Calculated properties

[LDA] Ba6MgPbO2 in Fm-3m, +2% biaxial strain in the (001) plane: average volume per atom = 31.8 Å³ per atom
[MACE-MPA-0 (machine-learned potential)] Cr1 Ni1 Pd6 in #123 (remark: not the ground state): average volume per atom = 14.7 Å³ per atom